First-principles data

compound & system & functional & remark & result \\
\hline
a 6-atom Co cluster on bare monoclinic ZrO2(-111) & lowest form found, unreacted with the surface & r2SCAN+rVV10 & this method missed its lab check; rests on an intact structure that is metastable against reacting with the surface & energy gain per atom on clustering of isolated adatoms (positive if clustering is favorable) 1.24 eV; dissociation energy for loss of one atom as an isolated adatom 1.83 eV \\
Mn_6 cluster on monolayer MoTe2 & lowest form found, unreacted with the surface & GGA-PBEsol & the same calculation in r2SCAN+rVV10 missed its lab check; an atom lies within the surface; includes the cost of raising sunken adatoms to the surface; rests on an intact structure that is metastable against reacting with the surface; its magnetic state differs between methods & energy gain per atom on clustering of isolated adatoms (positive if clustering is favorable) -1.03 eV; dissociation energy for loss of one atom as an isolated adatom -0.78 eV \\
Ti_3 on clean GaN(10-10) & lowest form found, unreacted with the surface & GGA-PBEsol & the same calculation in r2SCAN+rVV10 missed its lab check; the intact adatom is only metastable; rests on an intact structure that is metastable against reacting with the surface & energy gain per atom on clustering of isolated adatoms (positive if clustering is favorable) 0.16 eV \\
3-atom W nanocluster on the CH3-capped Si(111) surface, one CH3 per top Si atom & lowest form found, unreacted with the surface & rev-vdW-DF2 & the same calculation in r2SCAN+rVV10 missed its lab check; may include a change of the surface itself; the intact adatom is only metastable; rests on an intact structure that is metastable against reacting with the surface; the flat form isn't level & energy gain per atom on clustering of isolated adatoms (positive if clustering is favorable) 3.50 eV; dissociation energy for loss of one atom as an isolated adatom 5.34 eV \\
2-atom palladium cluster adsorbed on the α-cristobalite SiO2(101) surface bearing 2.4 trimethylsiloxy and 2.4 OH groups per nm² & lowest form found, unreacted with the surface & rev-vdW-DF2 & the same calculation in r2SCAN+rVV10 missed its lab check; may include a change of the surface itself; an atom lies within the surface; rests on an intact structure that is metastable against reacting with the surface & energy gain per atom on clustering of isolated adatoms (positive if clustering is favorable) 0.15 eV; dissociation energy for loss of one atom as an isolated adatom 0.31 eV; E_form per atom (vs. bulk metal) 2.32 eV; binding energy per atom relative to free atoms (positive = bound) 1.70 eV \\
a 5-atom Mn cluster on bare wurtzite ZnO(10-10) & lowest form found, unreacted with the surface & rev-vdW-DF2 & the same calculation in r2SCAN+rVV10 missed its lab check; the intact adatom is only metastable; the flat form isn't level & energy gain per atom on clustering of isolated adatoms (positive if clustering is favorable) 0.13 eV \\
Re_5 on clean RuAl(110) & lowest form found, unreacted with the surface & r2SCAN+rVV10 & this method missed its lab check; the program warned about an electronic state; the slab's magnetism may be an artefact & energy gain per atom on clustering of isolated adatoms (positive if clustering is favorable) 0.78 eV; dissociation energy for loss of one atom as an isolated adatom 0.92 eV; E_form per atom (vs. bulk metal) 1.55 eV; binding energy per atom relative to free atoms (positive = bound) 6.41 eV; fragmentation energy, N → 3 + 2 atoms, both fragments adsorbed 1.79 eV \\
cluster of 5 ruthenium atoms on hydroxylated monoclinic HfO2(-111) with terminal and bridging OH densities of 2.3 and 2.3 per nm² & lowest form found, unreacted with the surface & r2SCAN+rVV10 & this method missed its lab check; the intact adatom is only metastable; rests on an intact structure that is metastable against reacting with the surface & energy gain per atom on clustering of isolated adatoms (positive if clustering is favorable) 1.28 eV; dissociation energy for loss of one atom as an isolated adatom 2.13 eV \\
Re_4 on clean ZrN(100) & lowest form found, unreacted with the surface & RPBE & the same calculation in r2SCAN+rVV10 missed its lab check & energy gain per atom on clustering of isolated adatoms (positive if clustering is favorable) 1.45 eV; E_form per atom (vs. bulk metal) 2.18 eV; binding energy per atom relative to free atoms (positive = bound) 4.87 eV; fragmentation energy, N → 2 + 2 atoms, both fragments adsorbed 2.91 eV \\
Mg_3 cluster on β-Si3N4(10-10) with 4.5 NH2 and 4.5 NH groups per nm² & lowest form found, unreacted with the surface & rev-vdW-DF2 & the same calculation in r2SCAN+rVV10 missed its lab check; the flat form isn't level & energy gain per atom on clustering of isolated adatoms (positive if clustering is favorable) 0.26 eV; dissociation energy for loss of one atom as an isolated adatom 0.61 eV; E_form per atom (vs. bulk metal) 0.84 eV; binding energy per atom relative to free atoms (positive = bound) 0.53 eV \\
Ir(111)-supported Re3 cluster & lowest form found, unreacted with the surface & GGA-PBEsol & the same calculation in r2SCAN+rVV10 missed its lab check & energy gain per atom on clustering of isolated adatoms (positive if clustering is favorable) 0.80 eV; dissociation energy for loss of one atom as an isolated adatom 1.67 eV; E_form per atom (vs. bulk metal) 1.67 eV; binding energy per atom relative to free atoms (positive = bound) 7.11 eV \\
Sb_5 on clean TaC(100) & lowest form found, unreacted with the surface & RPBE & the same calculation in r2SCAN+rVV10 missed its lab check & energy gain per atom on clustering of isolated adatoms (positive if clustering is favorable) -0.17 eV; dissociation energy for loss of one atom as an isolated adatom -0.23 eV; binding energy per atom relative to free atoms (positive = bound) 2.45 eV; fragmentation energy, N → 3 + 2 atoms, both fragments adsorbed 0.73 eV \\